Simulation summary

formula  space group  functional  remark  formation energy [eV/atom]  experimental value
Fe2Rh8Zn2Sn3Pb  I4/mmm  BEEF-vdW  doubtful: it includes the strain energy of another functional's geometry  -0.27  -
thallic fluoride  Pnma  PBEsol  -  -1.80  formation enthalpy = -136.9 kcal/mol (298 K)
NbRu5Si4  P4/mmm  r2SCAN  -  -0.61  -
Sc2Zr2SeS5  Pm  PBEsol  -  -1.74  -
Cs2TlSb  Imm2  PBEsol+D3(BJ)  doubtful: it includes the strain energy of another functional's geometry  -0.34  -
Sc4GaC2Sb  P-6m2  r2SCAN  -  -0.80  -
Hf2Sn  I4/mcm  PET-OMAD-S (machine-learned potential)  -  -0.37  -
Rh8FeCo  Cmmm  MS-B86bl  doubtful: it includes the strain energy of another functional's geometry  -0.01  -